Within DFT-r2SCAN, NiTaTe2 (space group Pmna) is found to have a density of 8.66 g/cm³, an energy above competing phases of 4 meV/atom, a cohesive energy of 4.71 eV/atom and a states at Fermi level of 0.43 per eV per atom. Within DFT-r2SCAN, NdMg2Cd (space group Fm-3m) is found to have a density of 5.30 g/cm³, an energy above competing phases of 69 meV/atom and a states at Fermi level of 0.39 per eV per atom. Within DFT-HSE06, Bi2O2BrCl (space group P4mm) is found to have a calculated band gap of 3.29 eV. KCu2F6 (space group Ima2) was studied in DFT-r2SCAN, where its volume equals 14.4 Å³ per atom. BaSb2O6 (space group P-31m) was studied in DFT-r2SCAN, where its density equals 5.56 g/cm³ and its cohesive energy equals 4.76 eV/atom. tetragonal TlSe (space group I4/mcm) was studied in r2SCAN+rVV10, where its density equals 8.32 g/cm³, its energy above competing phases equals -26 meV/atom and its cohesive energy equals 2.90 eV/atom. As measured, it has a density of 8.15 g/cm³ (tetragonal). Within DFT-r2SCAN, KRhTe2 (space group R-3m) is found to have a volume of 28.2 Å³ per atom. AgHgSCl (space group Pbam) was studied in r2SCAN+D3, where its density equals 6.47 g/cm³ and its energy above competing phases equals -21 meV/atom. Within DFT-PBE, Ba2TmBiO6 (space group C2/m) is found to have a volume of 16.0 Å³ per atom. Within DFT-PBE, KRuO3 (space group R-3) is found to have an energy of formation of -1.23 eV per atom. Li2GdPb6 (space group F-43m) was studied in DFT-r2SCAN, where its largest atomic moment equals 7.28 μB, its magnetisation equals 0.00 T, its size of the spin polarisation at Fermi level equals 0.0 % and its lead of parallel spins over the best other order equals -29 meV per magnetic atom. Within r2SCAN+U, NiCrF6 (space group R-3) is found to have a density of 3.99 g/cm³. CdSnSBr2 (space group Cmcm) was studied in derived from G0W0 with the Bethe-Salpeter equation (from r2SCAN), where its calculated mismatch between the optical gap and 3.1 eV equals 0.12 eV. KCrS2 (space group R-3m) was studied in DFT (HSE06), where its band gap of the HSE06 run from which G0W0 starts equals 2.48 eV. Ac2ThGeSe3 (space group Cc) was studied in r2SCAN+rVV10, where its net moment equals 0.00 μB per atom. Ti2VRu4Si (space group P4/mmm) was studied in DFT-r2SCAN, where its energy of formation equals -0.74 eV per atom.